amorphous SiO2 with 4.1 OH per nm², reaction O-H* + HfCl4 → O-HfCl3* + HCl at a full inhibitor layer of 2,2,6,6-tetramethyl-3,5-heptanedione (enol) (bound by Hthd + OH* → C11H19O2* + H2O; 1.4 per nm²), 1.45 nm² cell, gas at 10 Pa; transition-state theory on ωB97M-V//r2SCAN+rVV10 (remark: not checked against measurements; a higher saddle may lie on the way; an unconfirmed saddle; one patch of a glass that a learned potential made; the reference layer relaxed to a lower form; the slab has a lower form; with estimated vibrations); log10(net TOF / s⁻¹) at 150 °C, without competing reactions 4.1; log10(net TOF / s⁻¹) at 250 °C, without competing reactions 3.8; log10(net TOF / s⁻¹) at 350 °C, without competing reactions 3.1